Computed values

zinc blende AlN with Li on 4.17% of the cation sites and P on 4.17% of the cation sites, stress-free, one quasi-random Al44Li2P2N48 cell / r2SCAN+rVV10 / mean Bader charge of Al 2.49 e / mean Bader charge of P 3.48 e / mean Bader charge of Li 0.87 e / mean Bader charge of N -2.46 e